Relaxed structures from a DFT study of these cases:
- a Si vacancy with added H near the interface of pseudomorphic Si0.75Ge0.25 on Si(001)
- a Si vacancy near the interface of pseudomorphic Si0.75Ge0.25 on Si(001)

They can include metastable forms and reference structures, such as a clean host or a free molecule. Learned potentials proposed many of the starting structures, and made any amorphous part.

A periodic cell (Ge30HSi209, charge -2, net moment 1 μB), relaxed in HSE06:
240
Lattice="12.174 0 0 0 12.174 0 0 0 32.9198" pbc="T T T"
Si 7.914 0.6 0.688
Si 11.563 1.854 0.694
Si 3.038 3.03 0.712
Si 6.68 4.288 0.692
Ge 10.345 5.475 0.717
Si 1.83 6.679 0.71
Si 5.47 7.924 0.709
Ge 9.122 9.134 0.717
Ge 0.631 10.305 0.693
Si 4.272 11.562 0.717
Ge 0.012 0.024 2.092
Si 3.662 1.213 2.081
Ge 7.311 2.445 2.088
Si 10.972 3.633 2.109
Si 2.407 4.847 2.066
Si 6.107 6.109 2.061
Si 9.753 7.309 2.128
Si 1.23 8.473 2.111
Si 4.856 9.735 2.092
Si 8.469 10.98 2.09
Ge 4.249 5.494 3.448
Si 7.913 6.71 3.446
Si 1.868 0.608 3.469
Si 5.468 1.797 3.467
Si 9.168 3.034 3.483
Si 0.604 4.272 3.468
Si 11.585 7.891 3.486
Si 3.038 9.13 3.47
Si 6.67 10.351 3.467
Ge 10.302 11.568 3.504
Si 6.088 0.003 4.843
Si 7.297 8.515 4.801
Si 10.969 9.706 4.838
Si 2.463 10.969 4.824
Si 9.725 1.25 4.9
Ge 1.214 2.428 4.878
Ge 4.87 3.623 4.894
Ge 8.535 4.879 4.869
Si 0.009 6.073 4.87
Si 3.61 7.318 4.853
Si 7.889 0.651 6.222
Si 1.826 6.676 6.243
Ge 5.481 7.88 6.219
Ge 9.138 9.069 6.224
Ge 0.613 10.374 6.231
Si 4.255 11.617 6.197
Si 11.538 1.823 6.285
Si 3.027 3.047 6.304
Si 6.71 4.25 6.282
Si 10.39 5.459 6.269
Si 3.662 1.218 7.629
Si 7.307 2.434 7.636
Si 6.08 6.05 7.646
Si 9.718 7.231 7.649
Si 1.194 8.5 7.586
Ge 4.879 9.794 7.601
Ge 8.549 10.991 7.611
Si 0.001 0.029 7.669
Si 10.963 3.642 7.655
Si 2.436 4.875 7.653
Si 1.84 0.644 9.011
Si 5.469 1.871 8.993
Si 9.128 3.039 9.01
Si 0.611 4.269 9.027
Si 4.277 5.42 9.021
Si 7.906 6.611 9.009
Ge 11.559 7.902 9.031
Ge 2.989 9.156 8.993
Si 6.717 10.38 8.989
Si 10.376 11.569 9.052
Ge 7.319 8.525 10.34
Ge 6.124 0.042 10.385
Si 9.732 1.216 10.382
Si 1.281 2.472 10.393
Si 4.964 3.655 10.435
Si 8.406 4.783 10.409
Si 0.015 6.064 10.435
Ge 3.634 7.279 10.385
Si 10.937 9.743 10.444
Si 2.374 10.993 10.389
Ge 10.263 5.501 11.742
Si 5.467 7.966 11.716
Si 7.955 0.635 11.813
Ge 11.599 1.809 11.759
Si 3.094 3.103 11.769
Si 1.828 6.658 11.822
Si 9.113 9.117 11.808
Si 0.603 10.334 11.783
Ge 4.22 11.601 11.778
Si 6.63 4.444 11.914
H 5.893 6.762 12.478
Si 7.323 2.514 13.065
Si 1.203 8.504 13.138
Si 3.628 1.276 13.155
Ge 10.988 3.684 13.194
Si 2.638 4.927 13.207
Si 9.498 7.254 13.195
Ge 4.859 9.724 13.194
Si 8.516 10.953 13.153
Si 0.011 12.134 13.17
Si 1.841 0.576 14.515
Ge 5.516 1.859 14.521
Si 9.083 3.09 14.526
Si 0.739 4.292 14.492
Si 4.613 5.589 14.475
Si 7.554 6.575 14.479
Ge 11.457 7.907 14.479
Si 10.344 11.547 14.516
Si 3.003 9.072 14.567
Si 6.728 10.332 14.569
Ge 9.713 1.232 15.893
Ge 1.247 2.434 15.905
Si 4.894 3.732 15.896
Si 8.475 4.916 15.882
Ge 0.021 6.071 15.913
Si 3.69 7.247 15.893
Si 7.306 8.463 15.887
Si 10.928 9.753 15.913
Si 2.432 10.932 15.894
Si 6.088 12.155 15.91
Si 7.881 0.592 17.299
Si 11.56 1.835 17.294
Si 3.104 3.067 17.276
Si 6.708 4.256 17.288
Si 10.31 5.459 17.262
Si 1.871 6.712 17.288
Si 5.474 7.935 17.272
Si 9.106 9.122 17.264
Si 0.598 10.351 17.26
Si 4.255 11.555 17.263
Si 12.172 -0.001 18.635
Si 3.664 1.219 18.627
Si 10.943 3.657 18.644
Si 2.445 4.873 18.641
Si 6.088 6.097 18.628
Si 9.739 7.301 18.624
Si 1.221 8.531 18.634
Si 4.865 9.743 18.644
Si 8.515 10.943 18.643
Si 7.301 2.432 18.65
Si 1.831 0.612 19.988
Si 5.478 1.82 20.007
Si 9.128 3.036 20.009
Si 0.609 4.264 19.992
Si 4.269 5.484 20.001
Si 7.913 6.699 19.993
Si 11.564 7.914 19.988
Si 3.039 9.14 20.003
Si 6.69 10.348 20.007
Si 10.344 11.563 19.997
Si 9.741 1.212 21.366
Si 1.217 2.436 21.353
Si 4.869 3.654 21.361
Si 8.52 4.872 21.358
Si 0.001 6.09 21.354
Si 3.651 7.308 21.36
Si 7.303 8.52 21.362
Si 10.954 9.736 21.357
Si 2.433 10.964 21.362
Si 6.088 12.173 21.369
Si 7.915 0.606 22.727
Si 11.568 1.826 22.721
Si 3.041 3.045 22.718
Si 6.696 4.26 22.721
Si 10.349 5.479 22.716
Si 1.825 6.698 22.719
Si 5.477 7.913 22.722
Si 9.129 9.131 22.722
Si 0.605 10.35 22.719
Si 4.259 11.567 22.725
Si -0.001 0 24.084
Si 3.65 1.221 24.083
Si 7.306 2.434 24.084
Si 10.957 3.653 24.081
Si 2.432 4.871 24.08
Si 6.086 6.086 24.082
Si 9.74 7.303 24.081
Si 1.215 8.524 24.081
Si 4.869 9.739 24.083
Si 8.522 10.955 24.088
Si 1.825 0.611 25.444
Si 5.478 1.826 25.443
Si 9.132 3.042 25.444
Si 0.608 4.263 25.444
Si 4.259 5.477 25.441
Si 7.914 6.693 25.442
Si 11.564 7.913 25.444
Si 3.042 9.132 25.442
Si 6.694 10.346 25.446
Si 10.348 11.567 25.448
Si 6.084 -0.001 26.806
Si 9.739 1.219 26.81
Si 1.217 2.438 26.806
Si 4.869 3.651 26.803
Si 8.52 4.866 26.805
Si 12.172 6.088 26.807
Si 3.651 7.304 26.801
Si 7.306 8.519 26.804
Si 10.957 9.739 26.807
Si 2.435 10.959 26.804
Si 7.909 0.608 28.167
Si 11.567 1.829 28.17
Si 3.045 3.045 28.166
Si 6.692 4.257 28.167
Si 10.345 5.474 28.166
Si 1.827 6.698 28.165
Si 5.478 7.909 28.16
Si 9.13 9.131 28.167
Si 0.611 10.349 28.165
Si 4.259 11.566 28.169
Si 0.005 0.001 29.527
Si 3.652 1.221 29.532
Si 7.298 2.431 29.531
Si 10.956 3.653 29.536
Si 2.437 4.872 29.526
Si 6.078 6.083 29.525
Si 9.733 7.3 29.523
Si 1.222 8.524 29.527
Si 4.873 9.733 29.52
Si 8.521 10.959 29.529
Si 1.829 0.608 30.893
Si 5.473 1.827 30.901
Si 9.123 3.039 30.892
Si 0.616 4.263 30.89
Si 4.256 5.479 30.897
Si 7.902 6.696 30.882
Si 11.564 7.907 30.875
Si 3.055 9.123 30.888
Si 6.692 10.348 30.887
Si 10.352 11.573 30.884
Si 8.494 4.866 32.238
Si 0.02 6.096 32.244
Si 7.275 8.514 32.243
Si 10.954 9.734 32.219
Si 2.476 10.959 32.24
Si 9.742 1.218 32.259
Si 1.22 2.437 32.255
Si 4.856 3.653 32.265
Si 3.65 7.302 32.268
Si 6.087 12.169 32.257

A periodic cell (Ge30HSi209, charge -3), relaxed in HSE06:
240
Lattice="12.174 0 0 0 12.174 0 0 0 32.9198" pbc="T T T"
Si 7.914 0.599 0.686
Si 11.564 1.855 0.693
Si 3.039 3.03 0.711
Si 6.68 4.288 0.691
Ge 10.345 5.476 0.715
Si 1.83 6.68 0.711
Si 5.47 7.924 0.708
Ge 9.122 9.134 0.716
Ge 0.631 10.306 0.691
Si 4.272 11.562 0.717
Ge 0.013 0.025 2.091
Si 3.663 1.213 2.079
Ge 7.313 2.444 2.087
Si 10.972 3.634 2.109
Si 2.408 4.846 2.065
Si 6.107 6.109 2.059
Si 9.754 7.309 2.129
Si 1.231 8.474 2.112
Si 4.857 9.735 2.092
Si 8.468 10.98 2.089
Ge 4.25 5.494 3.447
Si 7.913 6.71 3.444
Si 1.87 0.608 3.467
Si 5.47 1.797 3.464
Si 9.169 3.034 3.483
Si 0.605 4.273 3.467
Si 11.585 7.891 3.487
Si 3.039 9.132 3.471
Si 6.672 10.35 3.466
Ge 10.302 11.569 3.502
Si 6.09 0.002 4.839
Si 7.299 8.515 4.8
Si 10.969 9.708 4.836
Si 2.466 10.972 4.826
Si 9.726 1.25 4.9
Ge 1.216 2.428 4.876
Ge 4.872 3.623 4.892
Ge 8.535 4.88 4.867
Si 0.011 6.073 4.868
Si 3.611 7.319 4.852
Si 7.889 0.65 6.219
Si 1.828 6.677 6.243
Ge 5.483 7.881 6.217
Ge 9.14 9.07 6.223
Ge 0.615 10.376 6.229
Si 4.259 11.621 6.198
Si 11.542 1.822 6.283
Si 3.03 3.047 6.301
Si 6.711 4.25 6.282
Si 10.392 5.46 6.267
Si 3.667 1.223 7.631
Si 7.309 2.432 7.635
Si 6.081 6.051 7.644
Si 9.721 7.23 7.646
Si 1.195 8.502 7.583
Ge 4.88 9.796 7.599
Ge 8.55 10.991 7.611
Si 0.004 0.03 7.67
Si 10.969 3.642 7.65
Si 2.441 4.874 7.651
Si 1.843 0.647 9.011
Si 5.474 1.878 9
Si 9.136 3.03 9.001
Si 0.617 4.269 9.023
Si 4.279 5.423 9.022
Si 7.909 6.611 9.004
Ge 11.561 7.902 9.03
Ge 2.988 9.162 8.989
Si 6.718 10.379 8.989
Si 10.378 11.567 9.052
Ge 7.318 8.521 10.339
Ge 6.125 0.04 10.385
Si 9.737 1.213 10.383
Si 1.286 2.477 10.393
Si 4.973 3.666 10.444
Si 8.425 4.779 10.392
Si 0.024 6.063 10.43
Ge 3.632 7.286 10.38
Si 10.936 9.74 10.444
Si 2.373 10.996 10.388
Ge 10.274 5.497 11.735
Si 5.463 7.967 11.716
Si 7.958 0.63 11.812
Ge 11.604 1.81 11.758
Si 3.1 3.109 11.773
Si 1.832 6.662 11.821
Si 9.111 9.111 11.808
Si 0.601 10.334 11.783
Ge 4.218 11.603 11.778
Si 6.67 4.444 11.906
H 5.877 6.758 12.476
Si 7.333 2.508 13.067
Si 1.197 8.503 13.138
Si 3.628 1.278 13.155
Ge 10.993 3.686 13.193
Si 2.646 4.935 13.208
Si 9.49 7.24 13.186
Ge 4.851 9.723 13.194
Si 8.515 10.946 13.152
Si 0.01 12.133 13.171
Si 1.84 0.575 14.514
Ge 5.518 1.863 14.519
Si 9.089 3.088 14.529
Si 0.75 4.293 14.49
Si 4.604 5.618 14.509
Si 7.525 6.541 14.462
Ge 11.445 7.905 14.473
Si 10.342 11.545 14.515
Si 2.996 9.071 14.571
Si 6.722 10.329 14.567
Ge 9.713 1.228 15.895
Ge 1.246 2.433 15.904
Si 4.897 3.734 15.901
Si 8.469 4.911 15.882
Ge 0.015 6.07 15.909
Si 3.668 7.258 15.916
Si 7.286 8.447 15.876
Si 10.923 9.748 15.911
Si 2.427 10.932 15.896
Si 6.085 12.156 15.909
Si 9.092 9.114 17.25
Si 7.878 0.591 17.298
Si 11.559 1.835 17.296
Si 3.104 3.065 17.272
Si 6.706 4.256 17.294
Si 10.307 5.454 17.261
Si 1.851 6.717 17.3
Si 5.466 7.936 17.279
Si 0.593 10.35 17.262
Si 4.252 11.555 17.262
Si 3.66 1.219 18.626
Si 10.941 3.656 18.646
Si 2.44 4.871 18.639
Si 6.083 6.096 18.629
Si 9.733 7.299 18.618
Si 1.209 8.535 18.644
Si 4.861 9.745 18.646
Si 8.51 10.936 18.637
Si 12.169 12.173 18.635
Si 7.299 2.43 18.651
Si 1.827 0.612 19.991
Si 5.475 1.819 20.007
Si 9.125 3.034 20.01
Si 0.608 4.26 19.993
Si 4.263 5.485 20.001
Si 7.91 6.697 19.992
Si 11.552 7.917 19.991
Si 3.035 9.141 20.006
Si 6.688 10.347 20.007
Si 10.341 11.559 19.995
Si 9.739 1.21 21.363
Si 1.215 2.435 21.356
Si 4.865 3.653 21.36
Si 8.517 4.871 21.358
Si 12.171 6.089 21.35
Si 3.647 7.308 21.361
Si 7.301 8.518 21.362
Si 10.947 9.736 21.361
Si 2.429 10.963 21.363
Si 6.086 12.172 21.371
Si 7.914 0.607 22.727
Si 11.564 1.824 22.72
Si 3.04 3.043 22.719
Si 6.692 4.261 22.721
Si 10.347 5.477 22.715
Si 1.82 6.699 22.717
Si 5.475 7.912 22.722
Si 9.123 9.132 22.725
Si 0.603 10.349 22.719
Si 4.257 11.565 22.725
Si 12.171 -0.001 24.083
Si 3.65 1.219 24.084
Si 7.304 2.434 24.082
Si 10.954 3.652 24.082
Si 2.429 4.87 24.078
Si 6.083 6.085 24.083
Si 9.738 7.302 24.08
Si 1.213 8.523 24.082
Si 4.867 9.738 24.082
Si 8.517 10.956 24.09
Si 1.823 0.609 25.444
Si 5.478 1.824 25.443
Si 9.129 3.043 25.445
Si 0.606 4.262 25.443
Si 4.256 5.477 25.44
Si 7.913 6.692 25.442
Si 11.561 7.913 25.445
Si 3.041 9.13 25.443
Si 6.69 10.347 25.447
Si 10.346 11.567 25.448
Si 6.083 -0.001 26.808
Si 9.738 1.219 26.808
Si 1.216 2.437 26.805
Si 4.867 3.651 26.802
Si 8.518 4.866 26.806
Si 12.171 6.087 26.804
Si 3.649 7.303 26.801
Si 7.305 8.519 26.803
Si 10.955 9.739 26.806
Si 2.434 10.958 26.803
Si 7.909 0.607 28.167
Si 11.566 1.829 28.169
Si 3.044 3.045 28.165
Si 6.69 4.257 28.167
Si 10.345 5.473 28.164
Si 1.825 6.697 28.164
Si 5.478 7.908 28.16
Si 9.129 9.131 28.167
Si 0.61 10.349 28.163
Si 4.257 11.566 28.17
Si 0.005 0.001 29.526
Si 3.65 1.221 29.531
Si 7.297 2.43 29.53
Si 10.955 3.652 29.537
Si 2.436 4.872 29.525
Si 6.077 6.082 29.526
Si 9.733 7.299 29.523
Si 1.221 8.524 29.526
Si 4.872 9.733 29.52
Si 8.521 10.958 29.53
Si 1.828 0.609 30.893
Si 5.473 1.827 30.9
Si 9.123 3.039 30.891
Si 0.616 4.263 30.89
Si 4.255 5.479 30.897
Si 7.902 6.696 30.881
Si 11.564 7.906 30.875
Si 3.054 9.123 30.887
Si 6.691 10.348 30.886
Si 10.352 11.573 30.884
Si 8.493 4.866 32.237
Si 0.021 6.096 32.243
Si 7.275 8.513 32.242
Si 10.954 9.733 32.217
Si 2.476 10.959 32.239
Si 9.743 1.218 32.258
Si 1.22 2.437 32.254
Si 4.857 3.653 32.264
Si 3.649 7.303 32.268
Si 6.086 12.169 32.256
